Calculated properties

a mean-field microkinetic model on optB88-vdW//rev-vdW-DF2 (worse than guessing on published processes) predicts that thermal atomic layer deposition of Ir on Ir(111) using Ir(CH2CHCH2)3, NH3 and H2, pulsed in that order (doses: 10 Pa for 2 s then 100 Pa for 10 s then 100 Pa for 10 s, with 5 s purges) (remark: this model missed its lab check; the precursor already loosens a ligand as it lands; the model has no sink for the precursor's carbon, so any that stays limits growth; self-limited growth, with solid C favoured) has a net growth per cycle (GPC) of Ir at 100 °C of 0.28 atoms/nm².